DFT results

crystal & system & functional & remark & S binding energy at fixed charge state q = +1 (free-atom reference, positive = bound) [eV] & S binding energy at fixed charge state q = 0 (free-atom reference, positive = bound) [eV] & S binding energy at fixed charge state q = -1 (free-atom reference, positive = bound) [eV] & binding energy of S in the p-type limit (E$_{F}$ at the GaN VBM, free-atom reference, positive if bound) [eV] & S binding energy E$_{b}$ (free-atom reference, positive if bound, E$_{F}$ at GaN midgap) [eV] & S binding energy E$_{b}$ (free-atom reference, positive if bound, E$_{F}$ at the GaN CBM) [eV] \\
\hline
a Ga dangling bond (backed by three N) with added S near the interface of SiO2 on the polar faces of GaN & 0.7 Å into the GaN from interface 1, the Ga face, (0001), of GaN against SiO2 & HSE & one site in one model; the site was built around H, so may be tight; a lower structure may be missing; the passivant also bonds to other atoms; not checked against measurements & 2.67 & 3.46 & 5.57 & 2.67 & 2.67 & 5.02 \\